First-principles data

Formula	System	Theory	Remark	Result
amorphous Ga-Zn oxide (Ga:Zn = 2:1)	O atom (bonded to 2 Ga and 2 Zn at 1.86 to 2.13 Å), defect-free, quenched sample 1	r²SCAN	such values missed their lab check; a learned potential made the glass	nuclear quadrupole coupling constant C_Q of ¹⁷O -1.81 MHz; EFG asymmetry parameter η 0.49
amorphous In-Ga-Zn-O (In:Ga:Zn = 1:2:1)	O atom (neighbours Ga at 1.84 Å (which has 5 O), Zn at 1.96 Å (4 O), In at 2.10 Å (5 O); 2.51 Å from the defect) at an O vacancy holding one H (charge -1; as H on metal; the missing O was bonded to 3 Ga; nearest metals In at 1.6 Å, Zn at 1.7 Å, In at 2.6 Å, Ga at 2.7 Å and Zn at 3.9 Å)	LAK on r2SCAN geometries	such values missed their lab check; a learned potential made the glass; metals trap two of the electrons, and in HSE06 such forms are almost never as stable as charge +1; the sign means little, as η is near 1	nuclear quadrupole coupling constant C_Q of ¹⁷O 2.77 MHz; EFG asymmetry parameter η 0.86
amorphous InGaZnO4 of low density (5.24 g/cm³)	O atom (bonded to 3 In; 3.76 Å from the defect) at an O vacancy (charge +2; the missing O was bonded to 1 In, 1 Ga and 1 Zn; nearest metals In at 2.5 Å, Zn at 2.7 Å, Ga at 2.8 Å, Zn at 3.0 Å and In at 3.1 Å)	HSE06 on r2SCAN geometries	such values missed their lab check; a learned potential made the glass	nuclear quadrupole coupling constant C_Q of ¹⁷O 5.06 MHz
amorphous Ga-Zn oxide (Ga:Zn = 5:1)	O atom (bonded to 1 Ga and 2 Zn; to 1 Ga and 3 Zn without the defect; 1.74 Å from the defect) at an O vacancy holding two H (charge +2; as one H on metal and a hydroxyl; the missing O was bonded to 2 Ga and 2 Zn; nearest metals Ga at 1.8 Å, Zn at 2.2 Å, Ga at 2.3 Å, Zn at 2.5 Å and Ga at 3.2 Å)	r²SCAN	such values missed their lab check; a learned potential made the glass; the sign means little, as η is near 1	nuclear quadrupole coupling constant C_Q of ¹⁷O -2.85 MHz; EFG asymmetry parameter η 0.96
amorphous In-Ga-Zn-O (In:Ga:Zn = 1:1:4)	O atom (bonded to 1 Ga and 3 Zn; 2.99 Å from the defect) at an O vacancy holding one H (charge -1; as H on metal; the missing O was bonded to 1 Ga and 3 Zn; nearest metals Ga at 1.7 Å, Zn at 2.0 Å, Zn at 2.5 Å, Zn at 2.6 Å and Zn at 3.3 Å)	HSE06 on r2SCAN geometries	such values missed their lab check; a learned potential made the glass; it may ionize in a larger cell; metals trap two of the electrons, and in HSE06 such forms are almost never as stable as charge +1; includes a lasting rearrangement of the glass	nuclear quadrupole coupling constant C_Q of ¹⁷O 2.99 MHz
amorphous In-Ga-Zn-O (In:Ga:Zn = 3:1:2)	O atom (bonded to 1 In and 3 Zn; 3.34 Å from the defect) at interstitial H (charge +1; as a hydroxyl; nearest metals In at 2.6 Å, In at 2.7 Å, In at 2.8 Å, Ga at 2.8 Å and In at 2.9 Å)	LAK on r2SCAN geometries	such values missed their lab check; a learned potential made the glass; the sign means little, as η is near 1	nuclear quadrupole coupling constant C_Q of ¹⁷O -1.82 MHz
amorphous In-Ga-Zn-O (In:Ga:Zn = 2:2:1)	O atom (bonded to 2 In and 2 Zn; 3.57 Å from the defect) at interstitial H (charge +1; as a hydroxyl; nearest metals In at 2.5 Å, In at 2.7 Å, In at 2.7 Å, In at 2.7 Å and Zn at 2.7 Å)	HSE06 on r2SCAN geometries	such values missed their lab check; a learned potential made the glass; includes a lasting rearrangement of the glass	nuclear quadrupole coupling constant C_Q of ¹⁷O 2.91 MHz
amorphous In-Ga-Zn-O (In:Ga:Zn = 1:3:2)	O atom (bonded to 2 Ga and 1 Zn; 2.61 Å from the defect) at an O vacancy holding two H (charge +2; as one H on metal and a hydroxyl; the missing O was bonded to 1 In, 1 Ga and 2 Zn; nearest metals Ga at 1.7 Å, Zn at 2.1 Å, Zn at 2.3 Å, In at 2.8 Å and Ga at 3.5 Å)	HSE06 on r2SCAN geometries	such values missed their lab check; a learned potential made the glass	nuclear quadrupole coupling constant C_Q of ¹⁷O 5.62 MHz
a-In-Ga-O (cation ratio In:Ga = 1:1)	O atom (bonded to 2 In and 1 Ga; 2.80 Å from the defect) at an O vacancy (charge +2; the missing O was bonded to 2 In and 1 Ga; nearest metals In at 2.2 Å, In at 2.2 Å, Ga at 2.3 Å, Ga at 3.5 Å and Ga at 3.5 Å)	LAK on r2SCAN geometries	such values missed their lab check; a learned potential made the glass	nuclear quadrupole coupling constant C_Q of ¹⁷O 5.47 MHz
a-In-Ga-O (cation ratio In:Ga = 1:5)	O atom (bonded to 3 Ga at 1.86 to 1.90 Å), non-defective cell, melt-quench realization 2	r²SCAN	such values missed their lab check; a learned potential made the glass	nuclear quadrupole coupling constant C_Q of ¹⁷O 4.74 MHz; EFG asymmetry parameter η 0.26
amorphous In-Ga-Zn-O (In:Ga:Zn = 2:1:1)	O atom (bonded to 2 In, 1 Ga and 1 Zn; 3.59 Å from the defect) at an O vacancy holding two H (charge 0; as two H on metals; the missing O was bonded to 3 In and 1 Zn; nearest metals In at 2.0 Å, In at 2.2 Å, In at 2.3 Å, Zn at 3.1 Å and Ga at 3.6 Å)	r²SCAN	such values missed their lab check; a learned potential made the glass	nuclear quadrupole coupling constant C_Q of ¹⁷O -1.22 MHz; EFG asymmetry parameter η 0.69
amorphous In-Ga-Zn-O (In:Ga:Zn = 1:1:2)	O atom (bonded to 2 Ga and 1 Zn; 4.00 Å from the defect) at an O vacancy (charge +2; the missing O was bonded to 2 In and 2 Zn; nearest metals Zn at 1.7 Å, In at 2.6 Å, Ga at 3.0 Å, Zn at 3.1 Å and Zn at 3.2 Å)	r²SCAN	such values missed their lab check; a learned potential made the glass; includes a lasting rearrangement of the glass	nuclear quadrupole coupling constant C_Q of ¹⁷O 5.55 MHz; EFG asymmetry parameter η 0.25
amorphous In-Ga-Zn-O (In:Ga:Zn = 5:1:6)	O atom (bonded to 2 In and 2 Zn; 3.21 Å from the defect) at an O vacancy holding one H (charge +1; as H on metal; the missing O was bonded to 2 In and 2 Zn; nearest metals Zn at 2.0 Å, In at 2.3 Å, Zn at 2.4 Å, In at 2.5 Å and Zn at 2.9 Å)	HSE06 on r2SCAN geometries	such values missed their lab check; a learned potential made the glass	nuclear quadrupole coupling constant C_Q of ¹⁷O 3.12 MHz
a-In-Zn-O (cation ratio In:Zn = 1:1)	O atom (bonded to 2 In and 2 Zn; 2.87 Å from the defect) at interstitial H (charge +1; as a hydroxyl; nearest metals Zn at 2.2 Å, Zn at 2.4 Å, Zn at 2.5 Å, In at 2.6 Å and In at 2.7 Å)	r²SCAN	such values missed their lab check; a learned potential made the glass; includes a lasting rearrangement of the glass	nuclear quadrupole coupling constant C_Q of ¹⁷O 1.56 MHz; EFG asymmetry parameter η 0.85
a-In-Zn-O (cation ratio In:Zn = 1:3)	O atom (bonded to 1 In and 3 Zn; 2.77 Å from the defect) at an O vacancy (charge 0; the missing O was bonded to 3 In and 1 Zn; nearest metals In at 2.0 Å, In at 2.0 Å, In at 2.7 Å, Zn at 2.7 Å and Zn at 2.9 Å)	r²SCAN	such values missed their lab check; a learned potential made the glass; it may ionize in a larger cell	nuclear quadrupole coupling constant C_Q of ¹⁷O 2.98 MHz; EFG asymmetry parameter η 0.62
amorphous In-Ga-Zn-O (In:Ga:Zn = 1:3:6)	O atom (bonded to 1 Ga and 2 Zn; to 1 Ga and 3 Zn without the defect; 3.33 Å from the defect) at an O vacancy (charge +2; the missing O was bonded to 1 Ga and 3 Zn; nearest metals Zn at 2.0 Å, Zn at 2.5 Å, Zn at 2.7 Å, Ga at 2.8 Å and Ga at 3.1 Å)	LAK on r2SCAN geometries	such values missed their lab check; a learned potential made the glass; includes a lasting rearrangement of the glass	nuclear quadrupole coupling constant C_Q of ¹⁷O 4.21 MHz
amorphous In-Ga-Zn oxide (In:Ga:Zn = 2:3:1)	O atom (bonded to 2 In and 1 Ga; 3.14 Å from the defect) at an O vacancy holding two H (charge +2; as one H on metal and a hydroxyl; the missing O was bonded to 2 In, 1 Ga and 1 Zn; nearest metals Ga at 1.8 Å, In at 2.2 Å, Zn at 2.5 Å, In at 2.5 Å and In at 3.6 Å)	LAK on r2SCAN geometries	such values missed their lab check; a learned potential made the glass	nuclear quadrupole coupling constant C_Q of ¹⁷O 4.95 MHz
amorphous In-Ga-Zn oxide (In:Ga:Zn = 4:2:3)	O atom (bonded to 1 In, 1 Ga and 1 Zn; 3.03 Å from the defect) at an O vacancy holding one H (charge -1; as H on metal; the missing O was bonded to 3 In and 1 Zn; nearest metals In at 2.2 Å, In at 2.2 Å, Zn at 2.3 Å, In at 2.3 Å and Ga at 3.2 Å)	LAK on r2SCAN geometries	such values missed their lab check; a learned potential made the glass; it may ionize in a larger cell; metals trap two of the electrons, and in HSE06 such forms are almost never as stable as charge +1	nuclear quadrupole coupling constant C_Q of ¹⁷O 4.42 MHz
a-In-Zn-O (cation ratio In:Zn = 1:5)	O atom (bonded to 1 In and 3 Zn at 1.96 to 2.20 Å), non-defective cell, melt-quench realization 2	HSE06 on r2SCAN geometries	such values missed their lab check; a learned potential made the glass	nuclear quadrupole coupling constant C_Q of ¹⁷O -2.00 MHz
amorphous In-Ga-Zn-O (In:Ga:Zn = 5:1:3)	O atom (bonded to 1 In, 1 Ga and 2 Zn; 2.59 Å from the defect) at an O vacancy holding one H (charge -1; as H on metal; the missing O was bonded to 1 Ga and 2 Zn; nearest metals In at 1.6 Å, In at 1.8 Å, Zn at 1.9 Å, Zn at 3.5 Å and In at 3.6 Å)	HSE06 on r2SCAN geometries	such values missed their lab check; a learned potential made the glass; it may ionize in a larger cell; metals trap two of the electrons, and in HSE06 such forms are almost never as stable as charge +1	nuclear quadrupole coupling constant C_Q of ¹⁷O -2.00 MHz
amorphous In2O3	O atom (bonded to 3 In; 3.39 Å from the defect) at an O vacancy (charge 0; the missing O was bonded to 3 In; nearest metals In at 1.7 Å, In at 2.0 Å, In at 2.6 Å, In at 3.8 Å and In at 3.8 Å)	LAK on r2SCAN geometries	such values missed their lab check; a learned potential made the glass; it may ionize in a larger cell	nuclear quadrupole coupling constant C_Q of ¹⁷O 2.79 MHz
amorphous In-Zn oxide (In:Zn = 1:2)	O atom (bonded to 4 In; 2.70 Å from the defect) at an O vacancy (charge 0; the missing O was bonded to 1 In and 3 Zn; nearest metals In at 1.3 Å, Zn at 1.7 Å, Zn at 2.4 Å, Zn at 2.6 Å and Zn at 3.5 Å)	LAK on r2SCAN geometries	such values missed their lab check; a learned potential made the glass	nuclear quadrupole coupling constant C_Q of ¹⁷O -2.10 MHz
amorphous In-Ga-Zn-O (In:Ga:Zn = 4:1:1)	O atom (bonded to 4 In at 2.15 to 2.55 Å), non-defective cell, melt-quench realization 3	HSE06 on r2SCAN geometries	such values missed their lab check; a learned potential made the glass; the sign means little, as η is near 1	nuclear quadrupole coupling constant C_Q of ¹⁷O 1.76 MHz
amorphous In-Ga-Zn oxide (In:Ga:Zn = 10:1:1)	O atom (bonded to 3 In; to 4 In without the defect; 3.34 Å from the defect) at interstitial H (charge -1; as H on metal; nearest metals In at 1.8 Å, In at 1.8 Å, In at 3.2 Å, In at 3.3 Å and In at 3.5 Å)	r²SCAN	such values missed their lab check; a learned potential made the glass; usually not the lowest form at this charge; includes a lasting rearrangement of the glass	nuclear quadrupole coupling constant C_Q of ¹⁷O 3.50 MHz; EFG asymmetry parameter η 0.76
a-In-Ga-O (cation ratio In:Ga = 3:1)	O atom (bonded to 2 In and 1 Ga; 3.73 Å from the defect) at an O vacancy holding one H (charge +1; as H on metal; the missing O was bonded to 1 In and 2 Ga; nearest metals Ga at 2.1 Å, In at 2.3 Å, Ga at 2.7 Å, Ga at 3.3 Å and In at 3.5 Å)	r²SCAN	such values missed their lab check; a learned potential made the glass	nuclear quadrupole coupling constant C_Q of ¹⁷O 4.54 MHz; EFG asymmetry parameter η 0.55